Relaxed structures from a DFT study of Mn(MeCp)(CO)3 adsorbed on α-cristobalite SiO2(101) with 4.9 single silanols per nm²

They can include metastable forms and reference structures, such as a clean host or a free molecule. Learned potentials proposed many of the starting structures, and made any amorphous part.

A slab (C9H23MnO67Si32), relaxed in r2SCAN+rVV10 with the first 40 atoms held:
132
Lattice="12.8567 0 0 -2.0524 12.6918 0 0 0 29" pbc="T T F"
H 7.08 2.814 5
H 3.353 5.987 5
H -0.375 9.16 5
H 8.755 12.333 5
H 1.73 0.184 5.474
H 10.859 3.357 5.474
H 7.132 6.53 5.474
H 3.405 9.703 5.474
O 5.86 1.102 6.332
O 2.133 4.275 6.332
O 11.262 7.448 6.332
O 7.535 10.621 6.332
Si 6.589 2.542 6.355
Si 2.862 5.715 6.355
Si -0.866 8.888 6.355
Si 8.264 12.061 6.355
Si 2.254 0.294 6.843
O 9.267 0.518 6.773
Si 11.383 3.467 6.843
O 5.539 3.691 6.773
Si 7.656 6.64 6.843
O 1.812 6.864 6.773
Si 3.929 9.813 6.843
O 10.941 10.037 6.773
O 0 2.816 6.898
O 9.129 5.989 6.898
O 5.402 9.162 6.898
O 1.675 12.335 6.898
Si 5.232 0.017 7.345
O 2.383 1.84 7.29
Si 1.505 3.19 7.345
O 11.512 5.013 7.29
Si 10.634 6.363 7.345
O 7.785 8.186 7.29
Si 6.907 9.536 7.345
O 4.058 11.358 7.29
O 7.806 2.577 7.414
O 4.078 5.75 7.414
O 0.351 8.923 7.414
O 9.48 12.096 7.414
Si 9.101 1.719 7.851
O 10.408 2.669 7.865
Si 5.379 4.892 7.851
O 6.68 5.849 7.863
Si 1.651 8.066 7.851
O 2.954 9.02 7.864
Si 10.779 11.238 7.855
O -0.774 12.192 7.865
O 5.247 0.67 8.818
O 1.531 3.803 8.837
O 10.672 6.998 8.826
O 6.931 10.174 8.825
O 8.865 1.153 9.345
O 5.197 4.321 9.349
O 1.463 7.5 9.354
O 10.584 10.673 9.359
O 9.235 5.305 10.227
O 5.473 8.513 10.243
O 1.755 11.684 10.218
Si 4.584 0.419 10.262
O 0.054 2.17 10.282
Si 0.88 3.564 10.292
Si 10.003 6.729 10.264
Si 6.264 9.926 10.268
O 3.559 1.612 10.617
O -0.127 4.79 10.61
O 8.971 7.928 10.592
O 5.25 11.13 10.612
Si 9.372 1.33 10.872
Si 5.673 4.533 10.883
Si 1.936 7.709 10.888
Si 11.054 10.868 10.898
O 10.839 0.685 11.027
O 7.147 3.923 11.124
O 3.406 7.098 11.141
O -0.321 10.272 11.131
O 9.513 2.889 11.28
O 5.793 6.1 11.258
O 2.046 9.273 11.28
O -1.707 12.424 11.314
O 5.754 0.433 11.374
Si 12.358 1.109 11.376
O 2.034 3.572 11.422
Si 8.696 4.279 11.371
O 11.154 6.756 11.403
Si 4.954 7.472 11.378
O 7.434 9.929 11.389
Si 1.227 10.663 11.364
Si 8.745 9.051 11.736
O 8.34 0.549 11.842
Si 3.375 2.729 11.786
O 4.617 3.765 11.827
Si -0.371 5.904 11.757
O 0.881 6.928 11.834
O 10.025 10.039 11.841
Si 5.007 12.256 11.755
O 12.512 1.827 12.825
O 8.917 4.991 12.824
O 5.165 8.151 12.846
O 1.417 11.37 12.817
O 3.238 2.037 13.238
H 9.809 4.925 13.19
O -0.684 5.184 13.183
H 8.706 7.401 13.249
H 6.066 8.111 13.195
O 8.406 8.314 13.153
H 2.308 11.399 13.193
O 4.633 11.55 13.169
H 3.075 1.089 13.278
H -0.31 4.306 13.324
H -0.478 8.905 13.291
H 5.006 10.687 13.372
H -0.08 1.26 13.559
H 2.222 8.557 13.965
C -0.565 8.657 14.337
H 1.957 6.869 14.389
O -1.385 12.392 14.549
C 1.889 7.893 14.763
H 10.134 9.069 14.762
C 11.098 8.742 15.117
C -0.956 11.47 15.108
C 0.487 8.189 15.173
H 2.577 7.995 15.602
O 2.425 11.12 15.724
C 1.347 10.723 15.832
Mn -0.293 10.065 15.933
C 11.412 8.337 16.435
C -0.059 8.002 16.476
H 0.488 7.659 17.341
H 10.728 8.304 17.269
C -0.578 10.763 17.543
O -0.773 11.192 18.593
